PBEsol+D3(BJ) predicts that Li3Ag3Sn2 in Pmm2 (remark: doubtful: it includes the strain energy of another functional's geometry) has an energy of formation of -0.3 eV per atom.

SevenNet-l3i5 (machine-learned potential) predicts that CoMnV2 in P4/mmm has a volume of 12 Å³ per atom.